DFT results

compound  system  theory  remark  quadrupole interaction constant C_Q of the ⁷¹Ga nucleus [MHz]  electric field gradient asymmetry parameter
a-InGaZnO₄ (low density, 5.53 g/cc)  Ga atom (with a share of the trapped electrons; neighbours O at 1.81, 1.83 and 1.97 Å; nearest metal Ga at 2.46 Å; 2.46 Å from the defect) at interstitial H (charge -1; as a hydroxyl; nearest metals Zn at 2.4 Å, Ga at 2.5 Å, In at 2.5 Å, In at 2.8 Å and Ga at 3.2 Å)  DFT (r2SCAN)  such values missed their lab check; a learned potential made the glass; metals trap two of the electrons, and in HSE06 such forms are almost never as stable as charge +1; includes a lasting rearrangement of the glass  17.9  0.40
a-Ga₂O₃  Ga atom (bonded to 5 O; 3.69 Å from the defect) at interstitial H (charge -1; as H on metal; nearest metals Ga at 1.6 Å, Ga at 2.8 Å, Ga at 2.9 Å, Ga at 3.0 Å and Ga at 3.2 Å)  DFT (r2SCAN)  such values missed their lab check; a learned potential made the glass; usually not the lowest form at this charge  -9.9  0.32